With HSE06, we obtain for InBr (Fm-3m) a formation energy of -0.73 eV/atom. When InBr (Cmcm) is measured, the formation enthalpy is -0.9084 eV/atom (298 K). With r2SCAN, we obtain for Mg2GeSiN4 (I-4) (remark: doubtful) a hole mass (harmonic mean over directions) of 1.403 m_e.